First-principles data

compound; symmetry; case; functional; remark; A_iso(¹³⁹La) [MHz]; anisotropic ¹³⁹La hyperfine coupling constant b (A∥ = a + 2b) [MHz]
hexagonal La2O3; P-3m1; Ge on La's site next to Ge on La's site, charge -1, spin 1/2, about C1 symmetry, nucleus: La with 7 O at 2.33 to 2.88 Å, 3.81 Å from the atom with the most spin; HSE06; "this charge is never the stable one; the isotropic part lacks core polarization"; 45.3; 2.97
ordered Hf0.5Zr0.5O2; Pc; La-on-Hf substitution adjacent to an Al-on-Zr substitution, polar orthorhombic phase, Hf and Zr in alternate (001) planes, charge -1, spin 1/2, about C1 symmetry, nucleus: La with 8 O at 2.32 to 2.77 Å, part of the defect, 2.49 Å from the atom with the most spin; HSE06; "this charge is never the stable one; the isotropic part lacks core polarization"; 43.4; 18.3